Simulation summary

| crystal | case | functional | remark | result |
|---|---|---|---|---|
| a-In–Ga–Zn–O with cation ratio In:Ga:Zn = 1:3:2 | In atom (bonded to 5 O; 3.51 Å from the defect) at an O vacancy (charge 0; the missing O was bonded to 1 In and 2 Ga; nearest metals Ga at 1.5 Å, Ga at 1.6 Å, In at 2.7 Å, Zn at 3.3 Å and In at 3.5 Å) | HSE06 on r²SCAN geometries | such values missed their lab check, which had only other elements; a learned potential made the glass | ¹¹⁵In nuclear quadrupole coupling constant (C_Q) -231 MHz |
| amorphous InGaZnO$_{4}$ with a low mass density of 5.24 g cm⁻³ | In atom (with a share of the trapped electrons; neighbours O at 2.16, 2.19, 2.29 and 2.33 Å; nearest metal Ga at 2.70 Å; 4.15 Å from the defect) at interstitial H (charge -1; as a hydroxyl; nearest metals In at 2.4 Å, In at 2.5 Å, Zn at 2.6 Å, Zn at 2.8 Å and Ga at 3.1 Å) | LAK on r²SCAN geometries | such values missed their lab check, which had only other elements; a learned potential made the glass; metals trap two of the electrons, and in HSE06 such forms are almost never as stable as charge +1; includes a lasting rearrangement of the glass | ¹¹⁵In nuclear quadrupole coupling constant (C_Q) -300 MHz; η (EFG) 0.36 |
| In$_{2}$O$_{3}$ with an amorphous structure | In atom (with a share of the trapped electrons; neighbours O at 2.15, 2.17, 2.51 and 2.52 Å; nearest metal In at 3.09 Å; 1.71 Å from the defect) at an O vacancy (charge 0; the missing O was bonded to 3 In; nearest metals In at 1.7 Å, In at 2.1 Å, In at 2.3 Å, In at 3.3 Å and In at 4.0 Å) | HSE06 on r²SCAN geometries | such values missed their lab check, which had only other elements; a learned potential made the glass; the structure isn't a minimum in HSE06; it may ionize in a larger cell; the sign means little, as η is near 1 | ¹¹⁵In nuclear quadrupole coupling constant (C_Q) -289 MHz; η (EFG) 0.89 |
| a-In–Ga–Zn–O with cation ratio In:Ga:Zn = 4:1:1 | In atom (bonded to 6 O; 3.92 Å from the defect) at interstitial H (charge +1; as a hydroxyl; nearest metals Zn at 2.2 Å, Zn at 2.3 Å, In at 2.7 Å, In at 2.7 Å and In at 2.8 Å) | HSE06 on r²SCAN geometries | such values missed their lab check, which had only other elements; a learned potential made the glass; includes a lasting rearrangement of the glass; the sign means little, as η is near 1 | ¹¹⁵In nuclear quadrupole coupling constant (C_Q) 177 MHz |
| a-InZnO (In:Zn = 1:3) | In atom (bonded to 4 O; 3.05 Å from the defect) at interstitial H (charge -1; as H on metal; nearest metals Zn at 1.7 Å, Zn at 1.7 Å, Zn at 2.6 Å, In at 3.0 Å and Zn at 3.1 Å) | HSE06 on r²SCAN geometries | such values missed their lab check, which had only other elements; a learned potential made the glass; usually not the lowest form at this charge; includes a lasting rearrangement of the glass | ¹¹⁵In nuclear quadrupole coupling constant (C_Q) 136 MHz |
| a-InGaO (In:Ga = 3:1) | In atom (neighbours O at 2.15, 2.16, 2.18, 2.22, 2.22 and 2.27 Å; nearest metal In at 3.25 Å; 2.56 Å from the defect) at interstitial H (charge +1; as a hydroxyl; nearest metals In at 2.5 Å, In at 2.6 Å, In at 2.8 Å, In at 2.9 Å and In at 2.9 Å) | r²SCAN | such values missed their lab check, which had only other elements; a learned potential made the glass | ¹¹⁵In nuclear quadrupole coupling constant (C_Q) 152 MHz; η (EFG) 0.37 |
| a-In–Ga–Zn–O with cation ratio In:Ga:Zn = 5:1:3 | In atom (bonded to 6 O; 3.87 Å from the defect) at an O vacancy holding one H (charge +1; as H on metal; the missing O was bonded to 2 In and 1 Zn; nearest metals In at 2.1 Å, In at 2.1 Å, Zn at 2.2 Å, In at 3.2 Å and Zn at 3.2 Å) | LAK on r²SCAN geometries | such values missed their lab check, which had only other elements; a learned potential made the glass | ¹¹⁵In nuclear quadrupole coupling constant (C_Q) 166 MHz |
| a-In–Ga–Zn–O with cation ratio In:Ga:Zn = 2:2:1 | In atom (bonded to 6 O at 2.09 to 2.40 Å), no defects, quench #4 | LAK on r²SCAN geometries | such values missed their lab check, which had only other elements; a learned potential made the glass | ¹¹⁵In nuclear quadrupole coupling constant (C_Q) 346 MHz |
| amorphous In-Ga oxide (In:Ga = 1:1) | In atom (bonded to 4 O; to 5 O without the defect; 2.15 Å from the defect) at an O vacancy holding one H (charge +1; as H on metal; the missing O was bonded to 2 In and 2 Ga; nearest metals In at 2.2 Å, Ga at 2.4 Å, Ga at 2.4 Å, In at 2.8 Å and Ga at 3.4 Å) | LAK on r²SCAN geometries | such values missed their lab check, which had only other elements; a learned potential made the glass | ¹¹⁵In nuclear quadrupole coupling constant (C_Q) -137 MHz |
| amorphous In-Zn oxide (In:Zn = 1:1) | In atom (with a share of the trapped electrons; neighbours O at 2.18, 2.23, 2.25 and 2.60 Å; nearest metal In at 3.07 Å; 1.58 Å from the defect) at an O vacancy holding one H (charge -1; as H on metal; the missing O was bonded to 2 In and 1 Zn; nearest metals In at 1.6 Å, In at 1.8 Å, Zn at 2.3 Å, In at 3.2 Å and In at 3.3 Å) | r²SCAN | such values missed their lab check, which had only other elements; a learned potential made the glass; the structure isn't a minimum in HSE06; it may ionize in a larger cell; metals trap two of the electrons, and in HSE06 such forms are almost never as stable as charge +1 | ¹¹⁵In nuclear quadrupole coupling constant (C_Q) -252 MHz; η (EFG) 0.58 |
| amorphous In-Ga-Zn oxide (In:Ga:Zn = 2:1:2) | In atom (bonded to 4 O; 3.65 Å from the defect) at an O vacancy (charge +2; the missing O was bonded to 1 Ga and 3 Zn; nearest metals Ga at 1.8 Å, Zn at 2.0 Å, Zn at 2.2 Å, Zn at 2.7 Å and In at 3.6 Å) | LAK on r²SCAN geometries | such values missed their lab check, which had only other elements; a learned potential made the glass | ¹¹⁵In nuclear quadrupole coupling constant (C_Q) -177 MHz |
| a-In–Ga–Zn–O with cation ratio In:Ga:Zn = 4:2:3 | In atom (bonded to 6 O at 2.09 to 2.25 Å) (the lower in coupling of 2 such), no defects, quench #2 | r²SCAN | such values missed their lab check, which had only other elements; a learned potential made the glass | ¹¹⁵In nuclear quadrupole coupling constant (C_Q) 86 MHz; η (EFG) 0.85 |
| a-In–Ga–Zn–O with cation ratio In:Ga:Zn = 2:1:1 | In atom (bonded to 6 O; to 5 O without the defect; 2.87 Å from the defect) at interstitial H (charge -1; as a hydroxyl; nearest metals In at 2.7 Å, In at 2.8 Å, In at 2.9 Å, Ga at 2.9 Å and Ga at 2.9 Å) | LAK on r²SCAN geometries | such values missed their lab check, which had only other elements; a learned potential made the glass; metals trap two of the electrons, and in HSE06 such forms are almost never as stable as charge +1; includes a lasting rearrangement of the glass; the sign means little, as η is near 1 | ¹¹⁵In nuclear quadrupole coupling constant (C_Q) -246 MHz |
| a-InZnO (In:Zn = 5:1) | In atom (neighbours O at 2.04, 2.10, 2.11 and 2.34 Å; H at 1.87 Å; nearest metal In at 3.36 Å; 1.87 Å from the defect) at interstitial H (charge -1; as H on metal; nearest metals In at 1.9 Å, In at 2.0 Å, In at 2.7 Å, In at 2.9 Å and In at 3.4 Å) | LAK on r²SCAN geometries | such values missed their lab check, which had only other elements; a learned potential made the glass; usually not the lowest form at this charge; includes a lasting rearrangement of the glass | ¹¹⁵In nuclear quadrupole coupling constant (C_Q) 78 MHz; η (EFG) 0.41 |
| amorphous In-Ga-Zn oxide (In:Ga:Zn = 3:1:2) | In atom (bonded to 5 O at 2.06 to 2.37 Å), defect-free, quenched sample 5 | r²SCAN | such values missed their lab check, which had only other elements; a learned potential made the glass | ¹¹⁵In nuclear quadrupole coupling constant (C_Q) -171 MHz; η (EFG) 0.32 |
| a-InGaO (In:Ga = 2:1) | In atom (bonded to 6 O at 2.05 to 2.45 Å), no defects, quench #2 | r²SCAN | such values missed their lab check, which had only other elements; a learned potential made the glass | ¹¹⁵In nuclear quadrupole coupling constant (C_Q) 328 MHz; η (EFG) 0.42 |
| a-InZnO (In:Zn = 2:1) | In atom (bonded to 5 O at 2.05 to 2.28 Å), no defects, quench #1 | r²SCAN with semicore states | such values missed their lab check, which had only other elements; a learned potential made the glass | ¹¹⁵In nuclear quadrupole coupling constant (C_Q) -239 MHz |
| amorphous In-Ga-Zn oxide (In:Ga:Zn = 10:1:1) | In atom (neighbours O at 2.02, 2.09, 2.10 and 2.11 Å; nearest metal Zn at 3.36 Å; 2.11 Å from the defect) at an O vacancy (charge +2; the missing O was bonded to 3 In; nearest metals In at 2.1 Å, In at 2.3 Å, In at 2.5 Å, In at 2.9 Å and In at 3.4 Å) | LAK on r²SCAN geometries | such values missed their lab check, which had only other elements; a learned potential made the glass | ¹¹⁵In nuclear quadrupole coupling constant (C_Q) 541 MHz; η (EFG) 0.39 |
| amorphous In-Ga-Zn oxide (In:Ga:Zn = 3:1:1) | In atom (bonded to 5 O; to 6 O without the defect; 3.81 Å from the defect) at an O vacancy (charge +2; the missing O was bonded to 3 In and 1 Ga; nearest metals Ga at 2.1 Å, In at 2.5 Å, In at 2.5 Å, In at 2.7 Å and In at 3.3 Å) | LAK on r²SCAN geometries | such values missed their lab check, which had only other elements; a learned potential made the glass | ¹¹⁵In nuclear quadrupole coupling constant (C_Q) 234 MHz |
| a-In–Ga–Zn–O with cation ratio In:Ga:Zn = 5:1:6 | In atom (bonded to 6 O at 2.14 to 2.32 Å), no defects, quench #4 | r²SCAN with semicore states | such values missed their lab check, which had only other elements; a learned potential made the glass | ¹¹⁵In nuclear quadrupole coupling constant (C_Q) -189 MHz |